Calculated properties

Compound	Space group	Theory	Shear modulus of elasticity [GPa]	Elastic modulus [GPa]
MnSe₂ (manganese diselenide)	Pnnm, orthorhombic	DFT-r2SCAN	28	70
Ba₂NiPdNH	Pmmm, orthorhombic	DFT-r2SCAN	29	76
NaY₃Fe₄Sn₁₂	Pm3̄n, cubic	DFT-r2SCAN	32	81
LiMnC	Pbcm, orthorhombic	DFT-r2SCAN	57	142